DFT results

VFeN2 [P-4m2, No. 115] (-3% strain along the [100] axis, no transverse cell relaxation) was studied in PBEsol, where its ⟨d_NN⟩ equals 1.825 Å, its smallest first-neighbour distance of nitrogen equals 1.811 Å and its maximum first-shell N–neighbour separation r_max equals 1.861 Å.
cubic cesium antimonide (uniaxial strain ∥ [110]: -2%) was studied in PBE, where its volume equals 50 Å³ per atom.